Si(111) whose top-layer Si atoms each carry one F, etch step (*Si)3Si• + HBr(g) → (*Si)3SiBr + H(g) (the dangling bond taking Br from HBr), cell area 1.15 nm² | rev-vdW-DF2//r2SCAN+rVV10 (remark: not checked against measurements) | pre-reaction adsorption energy, negative for a bound state: -0.29 eV | reaction energy at infinite separation of both reactants and products: 0.41 eV | ΔE_rxn (separated reactants → adsorbed products, before desorption): 0.38 eV | E_des of the gaseous product: 0.04 eV
amorphous SiO2 with 4.1 × 10¹⁴ Si-CH3 groups/cm², etch step (*O)3Si(CH3) + HCl(g) → (*O)3SiCl + CH4(g) (HCl replacing CH3), initial coordination shell of the reacting Si: 3 O at 1.61, 1.64 and 1.66 Å plus 1 C at 1.84 Å, scissile bond 1.84 Å, supercell area 1.45 nm² | HSE06-D3(BJ)//r2SCAN+rVV10 (remark: not checked against measurements; one patch of a glass that a learned potential made; one site of one small amorphous model) | pre-reaction adsorption energy (negative = favorable): -0.40 eV
Si0.5Ge0.5(100)-2×1 with one H saturating the dangling bond of each dimer atom, etch step (*Si)2SiF2 + HF(g) → (*Si)SiF3 + *SiH (HF breaking the Si-Si back bond; once the site has reacted with 1 HF), Si site with initial bond lengths Si–F 1.60 and 1.61 Å, Si–Si 2.34 and 2.35 Å, cleavage of the 2.35 Å bond, 1.22 nm² surface cell | RPBE//r2SCAN+rVV10 (remark: not checked against measurements; one random arrangement of the alloy) | pre-reaction adsorption energy (negative = favorable): 0.01 eV | relative energy of the product (separated reactants = 0): -0.78 eV